Simulation summary

When the (010) surface of PdNiSi2 (P21/m) (8.4 Å film) is calculated with DFT (LDA), the work function φ is 4.99 eV.
When a slab cut parallel to the (110) plane of GaBi (gallium bismuthide) (~9 Å thick, outermost Bi replaced by Sb) is calculated with HSEsol, the EA is 4.08 eV.